DFT results

bare monoclinic HfO2(-111), surface O atom (bonded to H and 2 Hf; 0.1 Å above the adsorbate-free surface's top heavy atom) beside reacted tBuOH (split into C4H9O (on Hf) and H (on O)), coverage 0.76 per nm²
functional: PBEsol ΔSCF on r2SCAN+rVV10 geometries
remark: its lab check passed, but had no case like this; other products may be lower
O 1s core-level binding energy (CLBE, from the surface's pre-adsorption vacuum level, aligned to one measured peak): 537.06 eV
XPS chemical shift of O 1s from the substrate component: 1.41 eV